According to r2SCAN+rVV10//rev-vdW-DF2, the reaction Al(C2H5)(EtCp)* → Al(C2H5)* + (EtCp)* on Al-terminated RuAl(100) (remark: this method puts whole depositions too far uphill) has an energy of reaction with all species adsorbed separately of 0.50 eV.
At the rev-vdW-DF2//r2SCAN+rVV10 level, the etch step *CoBr + *Br → CoBr2(g) (the Co is an adatom, and takes Br from the terrace) on Co(0001) with 4.8 Br per nm² on its terrace (0.84 nm² cell) (remark: not checked against measurements; the product is barely a minimum) shows a reaction energy with the products still adsorbed of 0.05 eV.
At the HSE06-D3(BJ)//r2SCAN+rVV10 level, the reaction Si-H* + PH2(tBu) → Si-PH(tBu)* + H2 (PH2(tBu) = (tert-butyl)phosphine) on hydrogen-terminated silicon (110) surface with one H atom on each topmost Si (1.25 nm² cell) (remark: not checked against measurements) shows an adsorbed-product state energy with respect to the isolated reactants of -0.44 eV, a reaction energy from the separated reactants to the separated products of -0.36 eV and an energy required to desorb the gaseous product of 0.08 eV.
At the rev-vdW-DF2 level, the reaction H2O* → OH* + H* on Mo(111) (remark: not checked against measurements) shows an energy of reaction with all species adsorbed separately of -1.06 eV.
According to r2SCAN+rVV10, the etch step HF(g) → F (on 1 Hf) + H (on 1 O) (HF splitting its H-F bond, starting over Hf and O) on hydroxylated monoclinic HfO₂ (001) slab, 7.6 bridging OH per nm² (1.06 nm² cell) (remark: not checked against measurements) has a ΔE from the separated reactants to the product of -1.67 eV.
According to r2SCAN+rVV10//rev-vdW-DF2, the step in which adsorbed CH₃CO and adsorbed O react to give adsorbed CH₂CO and adsorbed OH on Ru(101̄5) (remark: not checked against measurements) has an energy of reaction with all species adsorbed separately of 0.03 eV.
At the rev-vdW-DF2 level, dissociation of adsorbed SiHCl into adsorbed SiCl and an adsorbed H atom on Si-terminated MnP-type RhSi(011) (axes b < a < c) (remark: not checked against measurements) shows an energy of reaction with all species adsorbed separately of 0.07 eV.
According to HSE06-D3(BJ)//r2SCAN+rVV10, the reaction O-H* + MoO2Cl2 → O-MoO2Cl* + HCl at a full inhibitor layer of bis(dimethylamino)dimethylsilane (bound by SiMe2(NMe2)2 + H* → SiC4H12N* + C2H7N; 2.3 per nm²), less one molecule per cell, on hydroxylated (1̄11) surface of monoclinic ZrO₂, with 4.5 bridging OH groups per nm² (1.33 nm² cell) (remark: not checked against measurements) has an adsorbed-product state energy with respect to the isolated reactants of -2.70 eV and a reaction energy from the separated reactants to the separated products of -2.27 eV.
According to r2SCAN+rVV10//rev-vdW-DF2, the surface reaction CH₃CO_ads → CH₃C_ads + O_ads on single-crystal Ir(111) (remark: not checked against measurements) has an energy of reaction with all species adsorbed separately of -0.24 eV.
According to rev-vdW-DF2, the reaction Mo((CH3)3CN)(N(CH3)2)* → Mo((CH3)3CN)* + N(CH3)2* on Si-terminated hexagonal MoSi2(10-11) (remark: this method puts whole depositions too far uphill) has an energy of reaction with all species adsorbed separately of -0.47 eV.
According to r2SCAN+rVV10//rev-vdW-DF2, the reaction AlClI₂(a) → AlI₂(a) + Cl(a) on Al-terminated γ-TiAl(110) (remark: this method puts whole depositions too far uphill; the slab's lower magnetic state isn't used) has an energy of reaction with all species adsorbed separately of 0.12 eV.
At the HSE06-D3(BJ)//r2SCAN+rVV10 level, the reaction MoCl5 → MoCl4* + Cl* at a full inhibitor layer of 1-octanethiol (bound by OctSH + OH* → C8H17S* + H2O; 4.5 per nm²), less one molecule per cell, on a-Al₂O₃ with a surface OH coverage of 7.2 per nm² (1.11 nm² cell) (remark: not checked against measurements; a product has no bond to the surface, and might desorb; a surface atom is drawn up, over an unknown barrier; its electronic state is in doubt; one patch of a glass that a learned potential made; the slab has a lower form) shows an adsorbed-product state energy with respect to the isolated reactants of -0.76 eV.
According to optB88-vdW//r2SCAN+rVV10, the reaction WOCl4 → WCl4* + O* on clean (110) facet of W (1.13 nm² cell) (remark: not checked against measurements) has an adsorbed-product state energy with respect to the isolated reactants of -5.59 eV.
At the r2SCAN+rVV10//rev-vdW-DF2 level, the reaction CHCHCCH* → CHCHC* + CH* on Ni/Si-terminated NiSi(010) (axes b < a < c) (remark: not checked against measurements) shows an energy of reaction with all species adsorbed separately of -0.18 eV.
At the rev-vdW-DF2//r2SCAN+rVV10 level, the reaction O-H* + SiH3(NSi2H6) → O-SiH3* + disilazane on methylated amorphous SiO₂ as a model for SiOCH, with 2.8 Si–CH₃ nm⁻² and 1.4 OH nm⁻² (1.45 nm² cell) (remark: not checked against measurements; one patch of a glass that a learned potential made; the slab may have a lower form) shows an adsorbed-product state energy with respect to the isolated reactants of -0.90 eV, a reaction energy from the separated reactants to the separated products of -0.55 eV and an energy required to desorb the gaseous product of 0.36 eV.
According to r2SCAN+rVV10//rev-vdW-DF2, SiH₃CH₂CHCH₂ dissociation into CH₂CHCH₂ and SiH₃ on the Si-terminated (011) surface of IrSi (lattice axes b < a < c) (remark: not checked against measurements; a pose with a barely broken bond is lower) has an energy of reaction with all species adsorbed separately of -1.68 eV.